TiN / rSCAN / C44: 173.5 GPa / νH: 0.235 / polycrystalline P-wave velocity: 10.33 km/s / speed of sound (shear waves, polycrystal): 6.080 km/s / θD from elastic constants: 948.2 K [observed: C44 170 GPa (cubic), Poisson's ratio 0.25, longitudinal speed of sound 9.4 km/s (Brillouin scattering), transverse speed of sound 5.72 km/s (Brillouin scattering), Debye temperature 636 K (B1, calorimetric, computed per mole of metal atoms only, low-temperature specific heat)]